crystal  symmetry  system  functional  remark  result
B27 titanium monosilicide(100) surface  -  12.9 Å thick layer  WC  -  density of states N(E) averaged over approximately E_F ± 0.2 eV 0.507 states/eV per atom
PTaC2  #156  two-dimensional structure, 1 monolayer  LDA  -  density of states N(E) averaged over approximately E_F ± 0.2 eV 0.268 states/eV per atom
Mo4S3Te5  Pm  sheet, 1 layer  r2SCAN+rVV10  -  density of states N(E) averaged over approximately E_F ± 0.2 eV 0.239 states/eV per atom
GeSiCSn  #156  -  PBE  -  density of states N(E) averaged over approximately E_F ± 0.2 eV 0.057 states/eV per atom
tantalum(III) nitride (TaN)  #187  (11-20) facet, 4.4 Å thick layer  LDA (VWN)  -  density of states N(E) averaged over approximately E_F ± 0.2 eV 0.981 states/eV per atom
W-Mo compound WMo2  -  film, in (010) orientation,, approx. thickness: 9 Å, orientation: {110} (parent cubic basis), substitution: Re for outermost Mo  LDA  -  density of states N(E) averaged over approximately E_F ± 0.2 eV 0.950 states/eV per atom
Fe-Ni compound Fe2Ni  #139  (110) facet, 3.5 Å thick layer  PBEsol  -  density of states N(E) averaged over approximately E_F ± 0.2 eV 1.081 states/eV per atom; DOS spin polarization near E_F -64.50 %; highest spin magnetic moment among all atomic sites 2.795 μB
Zr-Nb compound ZrNb3  #65  -  rev-vdW-DF2  -  density of states N(E) averaged over approximately E_F ± 0.2 eV 1.601 states/eV per atom; mean magnitude of the group velocity on the Fermi surface 3.573 10⁵ m/s
tantalum(IV) carbide (TaC)  #186  -  PBEsol  doubtful  density of states N(E) averaged over approximately E_F ± 0.2 eV 0.355 states/eV per atom
copper chromium telluride (CuCrTe2)  #115  two-dimensional structure, 3-layer  LDA  -  density of states N(E) averaged over approximately E_F ± 0.2 eV 0.627 states/eV per atom; DOS spin polarization near E_F 99.96 %; highest spin magnetic moment among all atomic sites 3.401 μB
NbSSe  #164  two-dimensional structure, 3-layer  PBE+D3(BJ)  -  density of states N(E) averaged over approximately E_F ± 0.2 eV 0.884 states/eV per atom
S phase (MgCuAl2)  -  (001) facet, 10.7 Å thick layer  LDA  -  density of states N(E) averaged over approximately E_F ± 0.2 eV 0.422 states/eV per atom
Fe-Co compound FeCo  #187  (11-20) facet, 6.1 Å thick layer  PBEsol  doubtful  density of states N(E) averaged over approximately E_F ± 0.2 eV 2.460 states/eV per atom
alpha-MoSi2  I4/mmm  (001) surface, 7.8 Å film  vdW-DF-cx  -  density of states N(E) averaged over approximately E_F ± 0.2 eV 0.466 states/eV per atom
Ti3Ta3Ru4Cu2  P-3m1  (10-10) surface, 7.6 Å film  PBE  -  density of states N(E) averaged over approximately E_F ± 0.2 eV 0.863 states/eV per atom
Ni-Sn compound Ni3Sn4  #12  (001) facet, 10.2 Å thick layer  PBE  -  density of states N(E) averaged over approximately E_F ± 0.2 eV 0.630 states/eV per atom
TaMo3N4  C2/m  -  PBEsol  -  density of states N(E) averaged over approximately E_F ± 0.2 eV 0.464 states/eV per atom
hafnium titanium nitride (HfTi2N3)  #139  (110) facet, 6.5 Å thick layer  PBE  -  density of states N(E) averaged over approximately E_F ± 0.2 eV 0.373 states/eV per atom
ordered Hf0.5Ti0.5Si2(010) surface  #38  7.2 Å thick layer  RPBE  -  density of states N(E) averaged over approximately E_F ± 0.2 eV 0.690 states/eV per atom
zirconium molybdenum iridium silicide (ZrMoIr2Si2)  #31  (100) facet, 7.6 Å thick layer  PBEsol  -  density of states N(E) averaged over approximately E_F ± 0.2 eV 0.733 states/eV per atom
1T-platinum ditelluride  -  -  PBE  -  density of states N(E) averaged over approximately E_F ± 0.2 eV 0.426 states/eV per atom
niobium bismuth chloride (NbBiCl)  #156  two-dimensional structure, 3-layer  PBEsol  -  density of states N(E) averaged over approximately E_F ± 0.2 eV 0.551 states/eV per atom
fluorite-type CoSi2  Fm-3m  (111) surface, 18.6 Å film  PBE  -  density of states N(E) averaged over approximately E_F ± 0.2 eV 0.489 states/eV per atom
HfZrN2  Pmmn  (100) surface, 9.4 Å film  r²SCAN  -  density of states N(E) averaged over approximately E_F ± 0.2 eV 0.476 states/eV per atom
L10 MgIn(110) surface  -  18.3 Å thick layer  PBE  -  density of states N(E) averaged over approximately E_F ± 0.2 eV 0.422 states/eV per atom
rock-salt titanium(III) nitride(001) surface  #225  12.6 Å thick layer  AM05  -  density of states N(E) averaged over approximately E_F ± 0.2 eV 0.342 states/eV per atom
CaCO  -  film, in (100) orientation,, t ≈ 9 Å, outermost C atoms replaced with Si  LDA  -  density of states N(E) averaged over approximately E_F ± 0.2 eV 0.552 states/eV per atom
W3Mo2  C2/m  -  LDA  -  density of states N(E) averaged over approximately E_F ± 0.2 eV 0.534 states/eV per atom
GeSi2C2Sn  P3m1  -  r2SCAN+D3(BJ)-ATM  -  density of states N(E) averaged over approximately E_F ± 0.2 eV 0.099 states/eV per atom
titanium molybdenum nitride (TiMoN2)  #187  (11-20) facet, 8.6 Å thick layer  PBE  -  density of states N(E) averaged over approximately E_F ± 0.2 eV 0.541 states/eV per atom
zirconium titanium carbide (Zr2TiC3)  #71  (001) facet, 14.6 Å thick layer  PBE  -  density of states N(E) averaged over approximately E_F ± 0.2 eV 0.279 states/eV per atom
Rh-Cu-Al compound RhCuAl2  #123  (110) facet, 4.2 Å thick layer  RPBE  -  density of states N(E) averaged over approximately E_F ± 0.2 eV 0.550 states/eV per atom